DFT results

r2SCAN meta-GGA gives KBC7 in P6/mmm a density of 1.87 g/cm³, an energy above competing phases of 86 meV/atom, a cohesive energy of 6.76 eV/atom and a states at Fermi level of 0.23 per eV per atom.
r²SCAN+rVV10 gives Mg$_{2}$HfSn$_{2}$Se$_{8}$ in P2$_{1}$, No. 4 a volume of 25.7 Å³/atom.
r2SCAN meta-GGA gives LiMn$_{2}$Si$_{2}$Te$_{6}$ in R-3, No. 148 a net moment of 0.82 μB/atom.
r2SCAN meta-GGA gives Ti$_{2}$In$_{5}$ in P4/mbm, No. 127 a density of 7.37 g/cm³, an energy above competing phases of -101 meV/atom, a cohesive energy of 3.30 eV/atom and a states at Fermi level of 0.37 per eV per atom.
r2SCAN meta-GGA predicts that MnReO$_{5}$ in P-1, No. 2 has a density of 6.91 g/cm³, an energy above competing phases of 70 meV/atom and a cohesive energy of 5.38 eV/atom.
r²SCAN+rVV10 gives Rb$_{3}$VSe$_{4}$ in Pnma, No. 62 a net moment of 0.00 μB/atom.
r2SCAN meta-GGA predicts that Sc$_{3}$HfZrCN$_{4}$ in P6$_{3}$mc, No. 186 has a net moment of 0.00 μB/atom.
r²SCAN, for its lowest face predicts that Sc3HfC2 in P-3m1 has a surface energy of 0.87 J/m² and a work function of 3.71 eV.
HSE06 hybrid DFT predicts that Tl$_{15}$Sr$_{16}$AuBr$_{32}$Cl$_{16}$ in P1, No. 1 has a calculated band gap of 4.41 eV.
r²SCAN+rVV10 gives Ga$_{17}$O$_{21}$N$_{3}$ in Cm, No. 8 a net moment of 0.00 μB/atom.
r2SCAN meta-GGA predicts that the (100) surface of BePtBr$_{6}$ in C222$_{1}$, No. 20 has a surface energy of 0.01 J/m2.
r2SCAN meta-GGA predicts that Ti$_{25}$Mo$_{5}$N$_{29}$ in P4, No. 75 has a volume of 9.7 Å³/atom.
r2SCAN meta-GGA gives the (10-12) surface of Sc$_{2}$SnO in P3$_{1}$21, No. 152 a surface energy of 1.20 J/m2.
r2SCAN meta-GGA predicts that Ru$_{4}$Al$_{3}$Ge in Pmmm, No. 47 has a volume of 13.3 Å³/atom.
r²SCAN+rVV10 gives RbLaTi2O6 in Pm-3m a shear modulus of 111 GPa and a Young's modulus of 280 GPa.
r2SCAN meta-GGA gives W$_{3}$B in Cmcm, No. 63 a volume of 13.2 Å³/atom.